DFT results

In2GaTe3 (space group #164), iodine on the tellurium site (next to 6 In), sublattice concentration 1/12
functional: r²SCAN
substitutional energy: -0.01 eV